Computed values

At the DFT (PBEsol) level, GaAl3PAs3 (space group Amm2) shows a calculated min. direct gap of 1.115 eV.

At the optB86b-vdW level, Pt5Sn (space group P-62m) shows a V/N of 16.1 A^3/atom.